Simulation summary

- LiPtH₂F₈ (space group P1̄): r2SCAN+rVV10 shifted to the HSE06 gap refractive index at 589 nm (at 8° from b) 0.05, refractive index at 589 nm (at 11° from a) 1.39, refractive index at 589 nm (nearly perpendicular to the ab plane) 1.65
- CuAuSe₃S (space group P2₁/m): r2SCAN shifted to the HSE06 gap refractive index at 589 nm (at 35° from a) 3.43, refractive index at 589 nm (along b) 4.55, refractive index at 589 nm (at 30° from c) 5.52
- Bi₄SnS₇ (space group Cm): r2SCAN+rVV10 shifted to the HSE06 gap refractive index at 589 nm (nearly perpendicular to the ab plane) 4.13, refractive index at 589 nm (along b) 4.98, refractive index at 589 nm (at 6° from a) 4.98
- C12H14BiBr5N2 (space group P21): r2SCAN+rVV10 shifted to the HSE06 gap refractive index at 589 nm (at 26° from c) 1.97, refractive index at 589 nm (along b) 2.20, refractive index at 589 nm (at 14° from a) 2.29
- AgCo₂GaF₈ (space group C2/m): r2SCAN+U shifted to the HSE06 gap refractive index at 589 nm (along b) 1.55, refractive index at 589 nm (along a) 1.56, refractive index at 589 nm (along c) 1.57
- CsSbF₄ (cesium tetrafluoroantimonate) (space group Pbam): r2SCAN shifted to the HSE06 gap refractive index at 589 nm (along a) 1.62, refractive index at 589 nm (along b) 1.62, refractive index at 589 nm (along c) 1.67
- TlPuSe₂ (space group P6₃/mmc): r2SCAN+rVV10 shifted to the HSE06 gap refractive index at 589 nm (across c) 2.86, refractive index at 589 nm (along c) 2.65
- MoSbO₅ (space group P2₁/c): r2SCAN+U shifted to the HSE06 gap refractive index at 589 nm (at 3° from c) 2.33, refractive index at 589 nm (at 3° from b) 2.45, refractive index at 589 nm (nearly perpendicular to the bc plane) 2.53
- AcReO₄F₂ (space group P1): r2SCAN shifted to the HSE06 gap refractive index at 589 nm (at 15° from b) 1.79, refractive index at 589 nm (at 29° from a) 1.82, refractive index at 589 nm (at 40° from c) 1.83
- C₂₂H₁₈CuN₂O₁₈Yb₂ (space group P1̄): r2SCAN+rVV10 shifted to the HSE06 gap refractive index at 589 nm (at 39° from c) 1.55, refractive index at 589 nm (at 25° from b) 1.66, refractive index at 589 nm (at 53° from c) 1.80
- GeSeBr (space group C2/m): r2SCAN+rVV10 shifted to the HSE06 gap refractive index at 589 nm (at 59° from c) 2.44, refractive index at 589 nm (at 17° from a) 2.48, refractive index at 589 nm (along b) 2.49
- Na2PbTeSe (space group Cmcm): r2SCAN shifted to the HSE06 gap + spin-orbit coupling refractive index at 589 nm (along a) 4.15, refractive index at 589 nm (along b) 2.88, refractive index at 589 nm (along c) 3.87
- GaH₂Cl₃ (space group Cmcm): r2SCAN+rVV10 shifted to the HSE06 gap refractive index at 589 nm (along a) 1.73, refractive index at 589 nm (along b) 1.69, refractive index at 589 nm (along c) 1.75
- ZnInGaO₄ (IGZO) (space group R3m): r2SCAN shifted to the HSE06 gap refractive index at 589 nm (across c) 1.97, refractive index at 589 nm (along c) 1.96
- La₂CdRhO₆ (space group P2₁/c): r2SCAN shifted to the HSE06 gap refractive index at 589 nm (along b) 0.43, refractive index at 589 nm (at 11° from c) 1.43, refractive index at 589 nm (at 46° from a) 1.97
- AgCu₂F₈ (space group I222): r2SCAN shifted to the HSE06 gap refractive index at 589 nm (along a) 2.94, refractive index at 589 nm (along b) 2.00, refractive index at 589 nm (along c) 2.59
- Sr₂Cu₂FeAlO₇ (space group Ima2): r2SCAN+U shifted to the HSE06 gap refractive index at 589 nm (along a) 1.94, refractive index at 589 nm (along b) 2.27, refractive index at 589 nm (along c) 2.27
- KCu₄(AsO₄)₃ (space group C2/c): r2SCAN shifted to the HSE06 gap refractive index at 589 nm (at 7° from c) 1.78, refractive index at 589 nm (nearly perpendicular to the bc plane) 1.96, refractive index at 589 nm (along b) 2.02
- C₁₆H₁₃N₃S (space group P1̄): r2SCAN+rVV10 shifted to the HSE06 gap refractive index at 589 nm (at 38° from b) 1.65, refractive index at 589 nm (at 16° from c) 2.08, refractive index at 589 nm (at 53° from a) 2.27
- Bi₂AlSe₄Br (space group C2/m): r2SCAN shifted to the HSE06 gap + spin-orbit coupling refractive index at 589 nm (at 6° from c) 3.75, refractive index at 589 nm (nearly perpendicular to the bc plane) 4.19, refractive index at 589 nm (along b) 4.37
- Rb₂CaP₄O₁₂ (space group I4̄): r2SCAN shifted to the HSE06 gap refractive index at 589 nm (across c) 1.57, refractive index at 589 nm (along c) 1.58
- Ba(O₂)₂ (barium superoxide) (space group P2₁/c): r2SCAN shifted to the HSE06 gap refractive index at 589 nm (at 43° from a) 1.76, refractive index at 589 nm (along b) 1.91, refractive index at 589 nm (at 28° from c) 2.09
- Ca₂ZnF₆ (space group P2₁/c): r2SCAN shifted to the HSE06 gap refractive index at 589 nm (at 10° from c) 1.44, refractive index at 589 nm (along b) 1.46, refractive index at 589 nm (at 19° from a) 1.46
- Pd3P2S8 (space group P-3m1): r2SCAN+rVV10 shifted to the HSE06 gap refractive index at 589 nm (across c) 2.69, refractive index at 589 nm (along c) 2.91